Simulation summary

We ran HSE06 + SOC on n-type conduction in GeLiNbO5 [Pnma] and found that its S (600 K, doping 1e+18 cm⁻³) is -751 μV/K, its S (600 K, doping 1e+19 cm⁻³) is -552 μV/K, its S (600 K, doping 1e+20 cm⁻³) is -354 μV/K and its S (600 K, doping 1e+21 cm⁻³) is -164 μV/K. When electrons in C14H8Li2O4 [P21/c] is calculated with r²SCAN + SOC, the S (600 K, doping 1e+18 cm⁻³) is -742 μV/K, the S (600 K, doping 1e+19 cm⁻³) is -543 μV/K, the S (600 K, doping 1e+20 cm⁻³) is -345 μV/K and the S (600 K, doping 1e+21 cm⁻³) is -141 μV/K. We ran r²SCAN + SOC on free holes in AlNi2SbTi2 [I-42d] (remark: The undoped crystal's own electrons and holes change the coefficient by 10 μV/K or more up to 10¹⁹ per cm³ at 600 K and up to 10²⁰ at 900 K, and the second set's often at heavier doping and lower temperature too. Those values, of which some even have their sign reversed, hang on the gap, and on giving electrons and holes the same relaxation time. HSE06 gives these bands a gap of 0.79 eV) and found that its S (600 K, doping 1e+18 cm⁻³) is 16 μV/K, its S (600 K, doping 1e+19 cm⁻³) is 588 μV/K, its S (600 K, doping 1e+20 cm⁻³) is 423 μV/K and its S (600 K, doping 1e+21 cm⁻³) is 227 μV/K. We ran r²SCAN + SOC on electrons in NbVO5 [Pnma] and found that its S (600 K, doping 1e+18 cm⁻³) is -609 μV/K, its S (600 K, doping 1e+19 cm⁻³) is -412 μV/K, its S (600 K, doping 1e+20 cm⁻³) is -223 μV/K and its S (600 K, doping 1e+21 cm⁻³) is -88 μV/K. When holes in CaLu2O4 [Fd-3m] is calculated with HSE06 + SOC, the S (600 K, doping 1e+18 cm⁻³) is 829 μV/K, the S (600 K, doping 1e+19 cm⁻³) is 631 μV/K, the S (600 K, doping 1e+20 cm⁻³) is 432 μV/K and the S (600 K, doping 1e+21 cm⁻³) is 235 μV/K. When electrons in AgIn2PSe2 [I-4m2] is calculated with HSE06 + SOC, the S (600 K, doping 1e+18 cm⁻³) is -285 μV/K and the S (600 K, doping 1e+19 cm⁻³) is -120 μV/K. When free holes in La4N2SeTe2 [C2/m] is calculated with r²SCAN + SOC (remark: The undoped crystal's own electrons and holes change the coefficient by 10 μV/K or more up to 10¹⁸ per cm³ at 900 K, and the second set's often at heavier doping and lower temperature too. Those values hang on the gap, and on giving electrons and holes the same relaxation time. r2SCAN usually makes a gap too narrow. HSE06 gives these bands a gap of 1.21 eV), the S (600 K, doping 1e+18 cm⁻³) is 587 μV/K, the S (600 K, doping 1e+19 cm⁻³) is 392 μV/K, the S (600 K, doping 1e+20 cm⁻³) is 211 μV/K and the S (600 K, doping 1e+21 cm⁻³) is 80 μV/K. When free holes in ClPrTe [P4/nmm] is calculated with r²SCAN + SOC (remark: The undoped crystal's own electrons and holes change the coefficient by 10 μV/K or more up to 10¹⁸ per cm³ at 600 K and up to 10¹⁹ at 900 K, and the second set's often at heavier doping and lower temperature too. Those values hang on the gap, and on giving electrons and holes the same relaxation time. r2SCAN usually makes a gap too narrow. In the DFT code and without spin-orbit coupling, HSE06 gives these bands a gap of 1.01 eV), the S (600 K, doping 1e+18 cm⁻³) is 396 μV/K, the S (600 K, doping 1e+19 cm⁻³) is 323 μV/K, the S (600 K, doping 1e+20 cm⁻³) is 158 μV/K and the S (600 K, doping 1e+21 cm⁻³) is 50 μV/K.